{"compound": "PtSi(100) [Pnma]/YInO₃(112̄0) [P6₃cm] Schottky contact", "method": "r²SCAN+rVV10 with HSE06 band edges", "remark": "this method failed a lab check: a barrier's change between two metals on one substrate", "n-SBH [eV]": 0.13, "p-SBH [eV]": 3.44}
{"compound": "HfMo₂(100) [Fd3̄m]/TiP₂S₆(100) [Fdd2] Schottky contact", "method": "r²SCAN+rVV10 with HSE06 band edges", "remark": "this method failed a lab check: a barrier's change between two metals on one substrate", "n-SBH [eV]": 0.66, "p-SBH [eV]": 1.67}
{"compound": "Fm-3m Co2FeGa(100) on Fd-3m MgIn2S4(100)", "method": "r²SCAN+rVV10 with HSE06 band edges", "remark": "this method failed a lab check: a barrier's change between two metals on one substrate", "n-SBH [eV]": 0.32, "p-SBH [eV]": 2.41}
{"compound": "Bi(0001)/Mg₂SiO₄(100) interface", "method": "r²SCAN+rVV10 with HSE06 band edges", "n-SBH [eV]": 4.11}
{"compound": "Im-3m W(110) on I-42d CuInTe2(110)", "method": "r²SCAN+rVV10 with HSE06 band edges", "remark": "this method failed a lab check: a barrier's change between two metals on one substrate", "n-SBH [eV]": 0.15, "p-SBH [eV]": 0.68}
{"compound": "WIr₃/4H-SiC(0001) interface", "method": "r²SCAN with HSE06 band edges", "remark": "this method failed its lab check", "n-SBH [eV]": 1.60, "p-SBH [eV]": 1.53}
{"compound": "TaSn₂/3C-SiC(110) interface", "method": "r²SCAN with HSE06 band edges", "remark": "this method failed its lab check", "n-SBH [eV]": 0.42, "p-SBH [eV]": 1.80}
{"compound": "Al₃Sc(111)/SrF₂(110) interface", "method": "r²SCAN+rVV10 with HSE06 band edges", "n-SBH [eV]": 3.09}
{"compound": "Co₂AlSi₂(011̄1) [P3̄m1]/CuGaSe₂(110) [I4̄2d] Schottky contact", "method": "r²SCAN+rVV10 with HSE06 band edges", "remark": "this method failed a lab check: a barrier's change between two metals on one substrate", "n-SBH [eV]": 0.53, "p-SBH [eV]": 0.84}
{"compound": "ScAu/6H-SiC(0001) interface", "method": "r²SCAN with HSE06 band edges", "remark": "this method failed its lab check", "n-SBH [eV]": 1.28, "p-SBH [eV]": 1.63}
{"compound": "TaV₂/Si(001) interface", "method": "r²SCAN with HSE06 band edges", "remark": "this method failed its lab check", "n-SBH [eV]": 0.45, "p-SBH [eV]": 0.67}
{"compound": "monolayer MoTe₂ with an a-Mg₀.₆Sc₀.₄O₁.₂ overlayer", "method": "r²SCAN with hybrid band edges", "remark": "a learned potential made the glass; this method failed its lab check", "conduction-band offset ΔEc (barrier for electrons) [eV]": 2.677, "valence-band offset ΔEv (barrier for holes) [eV]": 1.82}
{"compound": "Bi₄Se₃(0001) [R3̄m]/YScO₃(110) [Pnma] Schottky contact", "method": "r²SCAN+rVV10 with HSE06 band edges", "remark": "this method failed a lab check: a barrier's change between two metals on one substrate", "n-SBH [eV]": 4.01, "p-SBH [eV]": 2.29}
{"compound": "CoAl/3C-SiC(110) interface", "method": "r²SCAN with HSE06 band edges", "remark": "this method failed its lab check", "n-SBH [eV]": 0.62, "p-SBH [eV]": 1.60}
{"compound": "Fe₄N(100) [Pm3̄m]/BaI₂(100) [Pnma] Schottky contact", "method": "r²SCAN+rVV10 with HSE06 band edges", "remark": "this method failed a lab check: a barrier's change between two metals on one substrate", "n-SBH [eV]": 1.12, "p-SBH [eV]": 2.78}
{"compound": "NiAl(110) on LiYF4(112) (scheelite structure)", "method": "r²SCAN+rVV10 with HSE06 band edges", "n-SBH [eV]": 3.87}